DFT results

According to hybrid DFT (HSE06), a sheet of Sb3GaSe2S2Te2 has a calculated bandgap energy of 0.67 eV.